{"compound": "bare anatase TiO2(101)", "system": "etch step Br2(g) → Br (on 1 O) + Br (on 1 Ti) (Br2 breaking its Br-Br bond), 1.16 nm² cell", "method": "r²SCAN+rVV10", "outward supercell dipole with surface-bound products minus that of the starting surface [e Å]": -0.13}